Q: What does LDA give for Co₆TaGe₆ (space group P6/mmm, No. 191)?
A: The D(E) averaged from about 0.4 eV below to about 0.4 eV above E_F is 0.724 states/eV per atom.